Simulation summary

r²SCAN predicts that orthorhombic La2Au3In5 (Cmc21, orthorhombic) has an electrons per atom (filled shells, In 5s) of 1.2, a band centre from the Fermi level (filled shells, In 5s) of -5.64 eV, an electrons per atom (filled shells, In 5p) of 2.1 and a band centre from the Fermi level (filled shells, In 5p) of -2.96 eV.
r²SCAN predicts that Mg3Au12Ga (P4/mmm) has an electrons per atom (filled shells, Au 5d) of 9.8, a band centre from the Fermi level (filled shells, Au 5d) of -4.83 eV, an electrons per atom (filled shells, Ga 4s) of 1.5, a band centre from the Fermi level (filled shells, Ga 4s) of -6.39 eV, an electrons per atom (filled shells, Ga 4p) of 2.5 and a band centre from the Fermi level (filled shells, Ga 4p) of -4.22 eV.
r²SCAN predicts that tetragonal Nb2WRh9 (P4/mmm, tetragonal) has an electrons per atom (filled shells, Nb 4d) of 4.0, a band centre from the Fermi level (filled shells, Nb 4d) of -3.39 eV, an electrons per atom (filled shells, W 5d) of 4.7, a band centre from the Fermi level (filled shells, W 5d) of -3.76 eV, an electrons per atom (filled shells, Rh 4d) of 8.2 and a band centre from the Fermi level (filled shells, Rh 4d) of -3.22 eV.
r²SCAN gives CaGe2P2 (P42mc) an electrons per atom (filled shells, Ge 4s) of 1.3, a band centre from the valence band top (filled shells, Ge 4s) of -9.73 eV, an electrons per atom (filled shells, Ge 4p) of 2.6, an electrons per atom (filled shells, P 3p) of 4.1 and a band centre from the valence band top (filled shells, P 3p) of -3.03 eV.
r2SCAN+U predicts that tetragonal Ba2LuUO6 (I4/m, tetragonal) has an electrons per atom (filled shells, U 6d) of 1.6, a band centre from the valence band top (filled shells, U 6d) of -3.86 eV, an electrons per atom (filled shells, U 5f) of 2.6, a band centre from the valence band top (filled shells, U 5f) of -1.61 eV, an electrons per atom (filled shells, O 2p) of 4.9 and a band centre from the valence band top (filled shells, O 2p) of -2.86 eV.
r2SCAN+U predicts that monoclinic SrLaNiRuO6 (Pc, monoclinic) has an electrons per atom (filled shells, La 5d) of 1.1, a band centre from the valence band top (filled shells, La 5d) of -3.23 eV, an electrons per atom (filled shells, La 4f) of 0.2, a band centre from the valence band top (filled shells, La 4f) of -2.23 eV, an electrons per atom (filled shells, Ni 3d) of 8.2 and a band centre from the valence band top (filled shells, Ni 3d) of -3.03 eV.
r2SCAN+rVV10 predicts that trigonal MgCdSe2 (P3m1, trigonal) has an electrons per atom (filled shells, Cd 4d) of 10, a band centre from the valence band top (filled shells, Cd 4d) of -7.92 eV, an electrons per atom (filled shells, Se 4p) of 5.3 and a band centre from the valence band top (filled shells, Se 4p) of -1.88 eV.
r²SCAN gives orthorhombic Cs2C3HO3N3·2H2O (Imm2, orthorhombic) an electrons per atom (filled shells, N 2p) of 3.9, a band centre from the valence band top (filled shells, N 2p) of -3.65 eV, an electrons per atom (filled shells, H 1s) of 0.4 and a band centre from the valence band top (filled shells, H 1s) of -6.83 eV.
r2SCAN+rVV10 predicts that monoclinic Tl3GdS3 (P21/m, monoclinic) has an electrons per atom (filled shells, Tl 6s) of 1.8, a band centre from the valence band top (filled shells, Tl 6s) of -4.35 eV, an electrons per atom (filled shells, Tl 6p) of 1.0, an electrons per atom (filled shells, Gd 5d) of 1.8, an electrons per atom (filled shells, Gd 4f) of 7.1 and a band centre from the valence band top (filled shells, Gd 4f) of -4.22 eV.
r²SCAN predicts that WPd7Pt4 (P-1) has an electrons per atom (filled shells, W 5d) of 4.6, a band centre from the Fermi level (filled shells, W 5d) of -3.73 eV, an electrons per atom (filled shells, Pd 4d) of 9.2, a band centre from the Fermi level (filled shells, Pd 4d) of -2.93 eV, an electrons per atom (filled shells, Pt 5d) of 8.9 and a band centre from the Fermi level (filled shells, Pt 5d) of -3.33 eV.
r2SCAN+rVV10 gives AuSn2Sb2 (Pbam) an electrons per atom (filled shells, Sb 5s) of 1.8, a band centre from the Fermi level (filled shells, Sb 5s) of -9.11 eV, an electrons per atom (filled shells, Sb 5p) of 3.3 and a band centre from the Fermi level (filled shells, Sb 5p) of -3.15 eV.
r²SCAN gives hexagonal LaFe4B (P6/mmm, hexagonal) an electrons per atom (filled shells, B 2p) of 2.8 and a band centre from the Fermi level (filled shells, B 2p) of -3.62 eV.
r²SCAN predicts that La2Ru2Ga2C (C2/m) has an electrons per atom (filled shells, La 5d) of 2.0, a band centre from the Fermi level (filled shells, La 5d) of -2.33 eV, an electrons per atom (filled shells, La 4f) of 0.2, a band centre from the Fermi level (filled shells, La 4f) of -1.74 eV, an electrons per atom (filled shells, Ru 4d) of 7.2 and a band centre from the Fermi level (filled shells, Ru 4d) of -2.46 eV.
r2SCAN+U gives ZnMnIn2O6 (R3) an electrons per atom (filled shells, Zn 3d) of 9.9, a band centre from the valence band top (filled shells, Zn 3d) of -4.33 eV, an electrons per atom (filled shells, Mn 3d) of 4.8, a band centre from the valence band top (filled shells, Mn 3d) of -3.65 eV, an electrons per atom (filled shells, In 5s) of 0.5 and a band centre from the valence band top (filled shells, In 5s) of -4.77 eV.
r²SCAN gives tetragonal Ba2In4Ga3Ge (P-4m2, tetragonal) an electrons per atom (filled shells, Ge 4p) of 2.9 and a band centre from the Fermi level (filled shells, Ge 4p) of -2.91 eV.
r²SCAN gives orthorhombic RbKCdPb (Ama2, orthorhombic) an electrons per atom (filled shells, Pb 6s) of 1.8, a band centre from the valence band top (filled shells, Pb 6s) of -8.03 eV, an electrons per atom (filled shells, Pb 6p) of 3.9 and a band centre from the valence band top (filled shells, Pb 6p) of -1.03 eV.
r2SCAN+rVV10 gives Mn2PtTe6 (P-31m) an electrons per atom (filled shells, Te 5p) of 4.3 and a band centre from the Fermi level (filled shells, Te 5p) of -3.14 eV.
r²SCAN gives MAX-phase Ti2GaC an electrons per atom (filled shells, C 2p) of 3.4 and a band centre from the Fermi level (filled shells, C 2p) of -3.43 eV.
r²SCAN predicts that orthorhombic Sc4Se3S (Cmmm, orthorhombic) has an electrons per atom (filled shells, Sc 3d) of 2.0, a band centre from the Fermi level (filled shells, Sc 3d) of -3.28 eV, an electrons per atom (filled shells, Se 4p) of 4.8, a band centre from the Fermi level (filled shells, Se 4p) of -5.05 eV, an electrons per atom (filled shells, S 3p) of 4.7 and a band centre from the Fermi level (filled shells, S 3p) of -5.92 eV.
r²SCAN predicts that tetragonal Ba2Mg3AuSn4 (P-4m2, tetragonal) has an electrons per atom (filled shells, Sn 5p) of 3.7 and a band centre from the Fermi level (filled shells, Sn 5p) of -2.07 eV.
r²SCAN gives CoNi2Ir (Pmm2) an electrons per atom (filled shells, Co 3d) of 7.7, a band centre from the Fermi level (filled shells, Co 3d) of -3.09 eV, an electrons per atom (filled shells, Ni 3d) of 8.8, a band centre from the Fermi level (filled shells, Ni 3d) of -2.45 eV, an electrons per atom (filled shells, Ir 5d) of 8.0 and a band centre from the Fermi level (filled shells, Ir 5d) of -3.84 eV.
r²SCAN gives La2YRh2 (P4/mbm) an electrons per atom (filled shells, Rh 4d) of 8.4 and a band centre from the Fermi level (filled shells, Rh 4d) of -2.28 eV.
r²SCAN predicts that tetragonal La2Zn7Sn (P-4m2, tetragonal) has an electrons per atom (filled shells, Sn 5s) of 1.6, a band centre from the Fermi level (filled shells, Sn 5s) of -7.74 eV, an electrons per atom (filled shells, Sn 5p) of 3.6 and a band centre from the Fermi level (filled shells, Sn 5p) of -2.99 eV.
r²SCAN predicts that orthorhombic Y5ScIr6 (Cmmm, orthorhombic) has an electrons per atom (filled shells, Y 4d) of 2.1, a band centre from the Fermi level (filled shells, Y 4d) of -2.90 eV, an electrons per atom (filled shells, Sc 3d) of 1.7, a band centre from the Fermi level (filled shells, Sc 3d) of -2.63 eV, an electrons per atom (filled shells, Ir 5d) of 8.1 and a band centre from the Fermi level (filled shells, Ir 5d) of -2.59 eV.
r²SCAN predicts that La2NiGa7 (P4mm) has an electrons per atom (filled shells, Ga 4s) of 1.0, a band centre from the Fermi level (filled shells, Ga 4s) of -6.61 eV, an electrons per atom (filled shells, Ga 4p) of 2.0 and a band centre from the Fermi level (filled shells, Ga 4p) of -3.42 eV.
r2SCAN+rVV10 predicts that Tl2AgPSe4 (I-4) has an electrons per atom (filled shells, Se 4p) of 4.5 and a band centre from the valence band top (filled shells, Se 4p) of -2.87 eV.
r2SCAN+rVV10 gives rhombohedral Ag5I4Cl (R3m, rhombohedral) an electrons per atom (filled shells, Ag 4d) of 9.9, a band centre from the valence band top (filled shells, Ag 4d) of -3.06 eV, an electrons per atom (filled shells, I 5p) of 5.5, a band centre from the valence band top (filled shells, I 5p) of -2.71 eV, an electrons per atom (filled shells, Cl 3p) of 5.6 and a band centre from the valence band top (filled shells, Cl 3p) of -3.73 eV.
r²SCAN gives Zr2TiNi3PdAs4 (Pm) an electrons per atom (filled shells, Pd 4d) of 9.2, a band centre from the Fermi level (filled shells, Pd 4d) of -3.73 eV, an electrons per atom (filled shells, As 4s) of 1.6, a band centre from the Fermi level (filled shells, As 4s) of -12.20 eV, an electrons per atom (filled shells, As 4p) of 3.8 and a band centre from the Fermi level (filled shells, As 4p) of -4.35 eV.
r²SCAN gives tetragonal CaTiIr2Ga (I-4m2, tetragonal) an electrons per atom (filled shells, Ti 3d) of 2.8, a band centre from the Fermi level (filled shells, Ti 3d) of -2.34 eV, an electrons per atom (filled shells, Ir 5d) of 8.2, a band centre from the Fermi level (filled shells, Ir 5d) of -2.94 eV, an electrons per atom (filled shells, Ga 4s) of 1.3 and a band centre from the Fermi level (filled shells, Ga 4s) of -7.19 eV.
r2SCAN+rVV10 predicts that CsSc2Cl7 (P21/m) has an electrons per atom (filled shells, Cs 5p) of 6.0, a band centre from the valence band top (filled shells, Cs 5p) of -5.74 eV, an electrons per atom (filled shells, Sc 3d) of 1.5, an electrons per atom (filled shells, Cl 3p) of 5.5 and a band centre from the valence band top (filled shells, Cl 3p) of -1.46 eV.
r2SCAN+rVV10 predicts that monoclinic Rb3K4AgBr8 (C2/m, monoclinic) has an electrons per atom (filled shells, Br 4p) of 5.8 and a band centre from the valence band top (filled shells, Br 4p) of -1.27 eV.
r2SCAN+rVV10 gives Na3TaSe2S2 (Fmm2) an electrons per atom (filled shells, Ta 5d) of 3.6, an electrons per atom (filled shells, Se 4p) of 4.8, a band centre from the valence band top (filled shells, Se 4p) of -1.78 eV, an electrons per atom (filled shells, S 3p) of 4.8 and a band centre from the valence band top (filled shells, S 3p) of -2.25 eV.